DFT results

formula, system, method, remark, result
reaction Mo(CH2CHCH)Cp(CO)2* → MoCp(CO)2* + CH2CHCH* on Mo(110), -, optB88-vdW//rev-vdW-DF2, the same calculation in rev-vdW-DF2 missed its lab check, activation barrier from the adsorbed reactant 0.45 eV
the reaction Ru(C2H5)Cp(CO)2* → Ru(C2H5)Cp(CO)* + CO* on Ru(0001) precovered with 1.9 (Cp) per nm², 1.59 nm² cell, optB88-vdW//rev-vdW-DF2, the same calculation in rev-vdW-DF2 missed its lab check on clean surfaces' barriers, "activation barrier from the adsorbed reactant 0.02 eV; energy of the transition state relative to the gas-phase reactant -2.69 eV; energy of the transition state less that on the clean surface, both relative to the gas -0.09 eV"